First-principles data

zinc-blende Si0.5Ge0.5, Br in an interstitial position (Br_i), chemically ordered alloy, most stable configuration on the diffusion path by r2SCAN (remark: a rival form or path lies close; not checked against measurements) → relaxation volume (charge -1, Fermi level at the valence band top) 24.4 Å³, relaxation volume (charge -1, Fermi level at the conduction band bottom) 27.2 Å³
beta-trisilicon tetranitride, P on the Si site (PSi), charge -2, spin 1/2, about C1 symmetry, nucleus: P with 2 N at 1.73 to 1.76 Å, part of the defect and with the most spin by HSE06 (remark: this charge is never the stable one; the isotropic part lacks core polarization) → principal ³¹P hyperfine value (smallest in size) 56.4 MHz, principal ³¹P hyperfine value (middle in size) 83.5 MHz, principal ³¹P hyperfine value (largest in size) 852 MHz
amorphous oxide of Ga and Zn in the atomic ratio 1:1, O atom (neighbours Ga at 1.85 Å (which has 4 O), Zn at 1.98 Å (4 O), Zn at 2.05 Å (5 O); H at 2.24 Å; 2.24 Å from the defect) at interstitial H (charge 0; as H on metal; nearest metals Zn at 1.7 Å, Zn at 1.9 Å, Ga at 3.1 Å, Zn at 3.4 Å and Ga at 3.6 Å) by r2SCAN (remark: a learned potential made the glass; the structure isn't a minimum in HSE06; this form is never the stable one in HSE06) → isotropic ¹⁷O hyperfine coupling -57.0 MHz, principal ¹⁷O hyperfine value (smallest in size) -23.0 MHz, principal ¹⁷O hyperfine value (middle in size) -24.0 MHz, principal ¹⁷O hyperfine value (largest in size) -125 MHz
breaking of the Si-N bond by HF2⁻(aq) in SiN_x modeled as the cluster Si(NH2)2F-NHSiH3, 3 additional explicit water molecules, 1 M etchant, associative mechanism, second alternative to the lowest pathway found by r2SCAN-D4/SMD//B3LYP-D4 (remark: this method missed its lab check; ωB97M-V's Si-N barriers are far below those from measured etch rates) → Gibbs energy barrier at 25 °C (largest rise from the reactants or any minimum reached first) 56.6 kJ/mol
monoclinic hafnium dioxide (No. 14), Mg–vacancy complex (MgHf–VO), charge -1, spin 1/2, on the O site with 3 Hf at a mean 2.08 Å, about C1 symmetry, nucleus: Hf with 6 O at 2.03 to 2.23 Å, with the most spin by HSE06 (remark: hardly checked against measurements for such a metal; the orbital term is left out, and may be large; the isotropic part lacks core polarization) → principal ¹⁷⁷Hf hyperfine value (smallest in size) 206 MHz, principal ¹⁷⁷Hf hyperfine value (middle in size) 214 MHz, principal ¹⁷⁷Hf hyperfine value (largest in size) 254 MHz
an isolated pair of neutral Ca and Pt atoms, lowest electronic state found, relative to the separate atoms by scalar-relativistic PBE0 (remark: not checked against measurements; lacks spin-orbit coupling, which matters here) → interaction energy (1 Å apart) 144.1 eV, interaction energy (1.1 Å apart) 89.35 eV, interaction energy (1.2 Å apart) 55.20 eV, interaction energy (1.3 Å apart) 33.46 eV, interaction energy (1.4 Å apart) 19.59 eV, interaction energy (1.5 Å apart) 10.78 eV
transition state of the gas-phase protolysis Pt(MeCp)(CH3)3 + HCOOH → Pt(HCOO)(MeCp)(CH3)2 + CH4, step 1 of 2 on the singlet surface by ωB97X-D3(BJ) → H-C distance (bond that the reaction forms) 1.26 Å, H-C Mayer bond order (bond that the reaction forms) 0.57
bare Cu(111), tricarbonyl(2,3-dimethylbutadiene)ruthenium adsorbed on a full inhibitor layer of ethanol (bound by EtOH → C2H5O* + ½ H2; 4.7 per nm²), 1.48 nm² cell by transition-state theory on optB88-vdW//r2SCAN+rVV10 (remark: not checked against measurements; with estimated vibrations) → log10 of the rate constant of molecular desorption in s⁻¹ (150 °C) 12.2